{"compound": "amorphous HfO2 film surface with an areal OH density of 6.7/nm²", "system": "reaction EtOH → OEt* + H* (by O-H scission; EtOH = ethanol), lateral cell area 1.19 nm², under 10 Pa of gas", "method": "transition-state theory on HSE06-D3(BJ)//r2SCAN+rVV10", "remark": "r2SCAN+rVV10 missed its lab check on sticking probabilities; one patch of a glass that a learned potential made; the product can fall back, so it assumes a further step that takes 1 s; with estimated vibrations", "log10 of the net rate per site in s⁻¹, ignoring competing reactions (150 °C)": -2.0, "log10 of the net rate per site in s⁻¹, ignoring competing reactions (250 °C)": -4.0, "log10 of the net rate per site in s⁻¹, ignoring competing reactions (350 °C)": -5.6, "log10 of the net rate per site in s⁻¹, ignoring competing reactions (450 °C)": -6.7}
{"compound": "amorphous Al2O3 film surface with an areal OH density of 7.2/nm²", "system": "reaction CoCp(CO)2 → Co(C5H5)(CO)* + CO (CoCp(CO)2 = dicarbonyl(cyclopentadienyl)cobalt), lateral cell area 1.11 nm², under 10 Pa of gas", "method": "transition-state theory on HSE06-D3(BJ)//r2SCAN+rVV10", "remark": "r2SCAN+rVV10 missed its lab check on sticking probabilities; includes a surface proton's move; its electronic state is in doubt; one patch of a glass that a learned potential made; the slab has a lower form; with estimated vibrations", "log10 of the net rate per site in s⁻¹, ignoring competing reactions (150 °C)": -6.1, "log10 of the net rate per site in s⁻¹, ignoring competing reactions (250 °C)": -5.0, "log10 of the net rate per site in s⁻¹, ignoring competing reactions (350 °C)": -4.2, "log10 of the net rate per site in s⁻¹, ignoring competing reactions (450 °C)": -3.6}